DFT results

According to HSE06+D3(BJ), an S vacancy with added Cl near the interface of amorphous Al2O3 on monolayer MoS2 (1.5 Å into the monolayer MoS2 from interface 1) (remark: one site in one model; shallow levels aren't counted) has an energetically favored charge state with EF at the top of the valence band of monolayer MoS2 of 1 e and a stable charge state with the Fermi level at the conduction band minimum of monolayer MoS2 of -1 e.